[r2SCAN] low-density amorphous structure of InGaZnO4 at 5.24 grams per cubic centimetre, O atom (bonded to 2 In and 1 Ga; 2.02 Å from the defect) at an O vacancy (charge +2; the missing O was bonded to 1 In, 1 Ga and 1 Zn; nearest metals In at 2.2 Å, Zn at 2.2 Å, Ga at 2.8 Å, Zn at 3.1 Å and In at 3.5 Å) (remark: not checked against measurements; a learned potential made the glass; includes a lasting rearrangement of the glass; without the cell's charged background, about 0.2 eV higher per unit of positive charge; with the core hole its sign may differ): initial-state O 1s core-level binding energy shift relative to the O average in the defect-free film = 0.12 eV, initial-state O 1s core-level shift (CLS) from the same atom's binding energy in the pristine structure = 0.20 eV